First-principles data

Within MS-B86bl, AlBiS2 in P2/c is found to have a V/N of 22.2 Å^3/atom.
Within AM05, Cl4 K2 O2 Ru1 in I4/mmm, tetragonal is found to have a V/N of 24.4 Å^3/atom.
Within GGA-PBEsol, the Ti-Mo-Sn compound TiMo$_{2}$Sn in Ama2, orthorhombic is found to have a V/N of 16.3 Å^3/atom.
the Ta-Ir compound Ta$_{3}$Ir in Pm$\bar{3}$n, cubic was studied in LDA, where its V/N equals 16.4 Å^3/atom.
Within GGA-PBEsol, MgO2 in Pa-3 is found to have a V/N of 9.4 Å^3/atom.
BeCu4S4Te in R3m was studied in GGA-PBEsol, where its V/N equals 17.5 Å^3/atom.
Hf2TiSiO8 in I-4m2 (at 9 GPa) was studied in PET-OMat-S+D3(BJ) (machine-learned potential), where its V/N equals 11.1 Å^3/atom.
Within SCAN, gallium aluminum nitride (GaAlN$_{2}$) in P4/nmm, tetragonal (10 GPa) is found to have a V/N of 8.5 Å^3/atom.